compound  space group  system  theory  remark  result
gas-phase protolysis Ni(tmeda)Cl2 + (CH3)2NNH2 → Ni(CH3N(CH3)NH)(tmeda)Cl + HCl  -  tmeda: tetramethylethylenediamine  ωB97X-D3(BJ)  a ground state's spin is unsure  length of the newly formed Ni–N bond in the first product 1.84 Å; Mayer's bond order for the new nickel-nitrogen bond in the first-listed product 0.92; net atomic charge of Ni in the first product by Hirshfeld partitioning 0.23 e
SiF4 on hydroxylated wurtzite-phase ZnO(0001) carrying 5.6 μ-OH groups per nm²  -  adsorbed as the whole molecule, 0.92 per square nanometre  r2SCAN+rVV10  not checked against measurements; the slab has an unscreened polarization field; a bond of the surface opens  ΔE_ads (negative means binding) -1.90 eV
germanium-doped GaP (F-43m) with a dopant concentration of 7.7×10²⁰ atoms/cm³ (3.12% of the phosphorus replaced)  -  neutral dopants in a periodic supercell, undoped r2SCAN lattice parameters, without SOC  HSE06 on r2SCAN geometries  not checked against measurements  valence band maximum minus Fermi energy for the pristine crystal with an equal number of holes in the rigid-band picture 0.219 eV; Fermi-level DOS of the undoped crystal in the rigid-band approximation (RBA) at the same hole density p 5.4e+21 per eV per cm³
reaction Ni(CH2CHCH2)2(g) + SiH2I2(g) → NiSi(s) + 3 C2H2(g) + 3 H2(g) + I2(g)  -  -  optB88-vdW//rev-vdW-DF2  this method missed its lab check, putting depositions too far uphill  reaction energy from total electronic energies 6.31 eV; thermodynamic driving force as ΔG of reaction at 200 °C, each gas at 1 bar 2.48 eV; thermodynamic driving force as ΔG of reaction at 300 °C, each gas at 1 bar 1.81 eV; thermodynamic driving force as ΔG of reaction at 400 °C, each gas at 1 bar 1.14 eV
interstitial Zn near the interface of amorphous SiO2 on amorphous InGaZnO4 (model 2)  -  0.7 Å into the amorphous SiO2 from interface 1, bonded to 4 O at charge +2, bonded to 4 O at charge 0, Fermi level at the VBM of amorphous InGaZnO4, against hcp Zn  HSE06  one site in one model; a hybrid's energy for a metal is a doubtful reference; not checked against measurements  ΔHf (q = +1) -2.14 eV
YAl3N4  Cm  Cd on Y's site, an ordered alloy  r2SCAN  this charge state isn't settled  r_min(Cd–N), charge state q = +3 2.10 Å; Cd dopant offset from the lattice site at q = +3 0.38 Å; r_min(Cd–N), charge state q = +2 2.05 Å; Cd dopant offset from the lattice site at q = +2 0.60 Å; r_min(Cd–N), charge state q = 0 2.15 Å; Cd dopant offset from the lattice site at q = 0 0.15 Å
wurtzite BeO  P63mc  Cl migration by the vacancy mechanism, path: the lowest for long-range travel within one plane, on O's site, paired with a vacancy of O, charge +1  r2SCAN  not checked against measurements  migration energy ΔEm 4.98 eV
trimolybdenum silicide (Mo3Si)  No. 223  Cl interstitial defect, a further low-energy site, Cl surrounded by 1 Si and 3 Mo, offset 1.39 Å from the closest undisplaced Si position  r2SCAN  -  Cl vibrational energy ħω (lowest of three modes, frozen host lattice) 33 meV; second-lowest of the three local vibrational mode energies of Cl (host atoms fixed) 51 meV; energy of the highest of the three local vibrational modes of Cl in a frozen host lattice 61 meV
amorphous multicomponent oxide with In, Ga and Zn cations in a mole ratio of 1:4:1  -  hydroxyl's H at interstitial H (charge -1; with two electrons trapped on metals)  r2SCAN  such values missed their lab check, which had only other elements; a learned potential made the glass; some sites may ionize in a larger cell; some sites aren't minima in HSE06; most sites include a lasting rearrangement of the glass; most sites are probably less stable than at charge +1  arithmetic mean of the ²H C_Q magnitudes at 34 sites 0.237 MHz; ²H nuclear quadrupole coupling constant C_Q (absolute value, minimum over 34 sites) 0.089 MHz; largest ²H NMR quadrupolar coupling magnitude C_Q in a set of 34 sites 0.314 MHz; 1σ spread in the magnitude of C_Q(²H) across 34 sites 0.054 MHz; mean abs(C_Q) of ²H over 7 sites where the attached O is coordinated by 2 Ga 0.221 MHz; unsigned quadrupolar coupling C_Q of the ²H nucleus, average of the 7 sites where its oxygen atom has bonds to 1 In and 1 Ga 0.251 MHz
dimerized Si(100) (2×1) fully covered by OH/H pairs, one per dimer, with the OH groups in line along one side of the row  -  C atom (in C4H8O; bonded to 2 H and 2 C; one of 2 alike) of reacted butanal (inserted into a surface Si-Si bond), at a coverage of 0.85/nm²  PBEsol ΔSCF on r2SCAN+rVV10 geometries  not checked against measurements; the surface is metastable, as it has a lower form; other products may be lower  core-level C 1s binding-energy shift (relative to C bonded to 2 H and 2 C in gaseous butanal, a mean over 2 such atoms) -1.57 eV
HfZrO4  Pc  Ta on Hf's site, net spin 2 μB at charge -1 and 1 μB at charge -2  HISS  one charge is never the lowest (negative U); from an extrapolated curve; such values missed their lab check  reorganisation energy λ for q = -2, starting at the q = -1 equilibrium geometry 2.11 eV; Huang–Rhys factor S for relaxation in charge state -2 from the geometry of charge state -1 83
the reaction Ir(hfac)* → Ir* + hfac* on Ir(100)  -  hfac: hexafluoroacetylacetonate  rev-vdW-DF2  this method missed its lab check; an earlier saddle may be higher; no saddle was found on the path  proposed-path barrier height above the adsorbed initial state 0.79 eV
4H-SiC  P63mc  Ga on Si's site next to O on C's site, in its lowest form at each charge  HSE06  not checked against measurements  hydrostatic strain-induced shift in formation energy for charge state q = 0 at ΔV/V = -1.5% 107 meV; hydrostatic strain-induced shift in formation energy for charge state q = 0 at ΔV/V = +1.5% -111 meV; change in defect formation energy at +2% biaxial strain in the (001) plane for charge state 0 -346 meV; E_form(ε = -1%) − E_form(ε = 0), uniaxial σ ∥ [100], q = 0, lowest-energy orientation 20 meV; E_form(ε = +1%) − E_form(ε = 0), uniaxial σ ∥ [100], q = 0, lowest-energy orientation -113 meV
decomposition CHOH* → CH* + OH* on MoSi2(110) (tetragonal, Mo/Si-terminated)  -  -  harmonic transition-state theory on rev-vdW-DF2  this method missed its lab check on barriers  200 °C forward rate constant, log10(k/s⁻¹) 12.4; 300 °C forward rate constant, log10(k/s⁻¹) 12.5; 400 °C forward rate constant, log10(k/s⁻¹) 12.6; log10 of the reverse rate constant in s⁻¹ at 300 °C, per site at unit coverages -5.2
amorphous In-Ga-O with In:Ga = 1:2  -  In atom (bonded to 6 O; to 5 O without the defect; 3.65 Å from the defect) at an O vacancy holding one H (charge +1; as H on metal; the missing O was bonded to 1 In and 2 Ga; nearest metals Ga at 1.7 Å, In at 2.2 Å, Ga at 2.4 Å, In at 3.2 Å and Ga at 3.6 Å)  LAK on r2SCAN geometries  such values missed their lab check, which had only other elements; a learned potential made the glass  quadrupole coupling constant C_Q of ¹¹⁵In 239 MHz
otherwise clean GaN(10-10)  -  reaction H* + H* → H2(g) (recombinative desorption) at two bonded surface atoms (B-H and N-H), 1.32 nm² cell  rev-vdW-DF2//r2SCAN+rVV10  not checked against measurements  reaction energy to the separated products 0.67 eV; reaction energy to the adsorbed products, before desorption 0.59 eV; ΔE_des of the gaseous product 0.08 eV
Ge-terminated Si(001)-2×1, otherwise clean  -  reaction CH2* → CH* + H* (decomposition of an adsorbed fragment; the group's H moves to a surface Ge atom that is two bonds from its site) bridging the two atoms of one dimer (Ge and Ge), A_cell = 2.36 nm²  HSE06-D3(BJ)//r2SCAN+rVV10  r2SCAN+rVV10 missed its lab check on barriers  activation energy Ea 2.84 eV; backward energy barrier 1.49 eV
CH3CH2I(a) → CH2CH2I(a) + H(a) on the Ru(0001) surface with a preadsorbed iodine density of 4.9 atoms/nm²  -  slab cell with a surface area of 1.02 nm²  rev-vdW-DF2  this method missed its lab check on clean surfaces' barriers; an adsorbed state may be short-lived  reverse activation barrier from the separately adsorbed products 0.57 eV
Sb solute at the Σ17 (530)[001] symmetrical tilt GB in bcc Mo  -  most compressed Mo substitutional site, solute coverage 1/0.87 nm⁻²  r2SCAN  this method missed its lab check  dopant or impurity segregation energy, bulk Mo substitutional site as zero (negative if trapped) -0.23 eV
Nb4N3  No. 139  Ta diffusing interstitially  r2SCAN  not checked against measurements  migration barrier within the (001) plane 1.20 eV; upper bound on the migration barrier for three-dimensional diffusion 2.69 eV; solution energy at the highest saddle point, relative to bulk Ta 8.95 eV; energy cost of the true interstitial over the most stable form, where it replaces a host atom on its site 0.26 eV; migration barrier for purely interstitial diffusion, without occupying a host lattice site 2.43 eV
hexagonal La2O3  P-3m1  interstitial F  HSE06  a lower state may be missing; r2SCAN misplaces the host's 4f levels; a charge may not be stable; the host's gap may be too narrow; the guest may have taken a host atom's site; this method missed its lab check  trap level Et − Ev (3+/2+) 0.11 eV
amorphous In-Ga-Zn oxide (In:Ga:Zn = 3:2:1)  -  O atom (bonded to 2 In and 1 Ga at 1.85 to 2.10 Å), defect-free, quenched sample 5  HSE06 on r2SCAN geometries  such values missed their lab check; a learned potential made the glass  ¹⁷O quadrupole coupling C_Q (eQV_zz/h) 5.84 MHz
gas-phase proton-transfer reaction RuOF4 + HBr → RuOBrF3 + HF  -  -  ωB97M-V//ωB97X-D3(BJ)  this method missed its lab check on activation energies; part of the path wasn't followed, so the barrier may be higher  enthalpic barrier at 298 K from infinitely separated reactants along the singlet reaction path 41.6 kJ/mol
zinc-blende indium(III) arsenide  No. 216  In-site Pb, +1 charge state, excluding phonon scattering by free carriers  r2SCAN + T-matrix and Boltzmann transport  this method missed its lab check on dopants that give free carriers; the defect's scattering is probably a little low; the host's gap nearly or wholly closes in this functional  number density of defects degrading the 300 K lattice thermal conductivity by 10% 1.7e+19 cm⁻³; number density of defects degrading the 300 K lattice thermal conductivity by 50% 3.4e+20 cm⁻³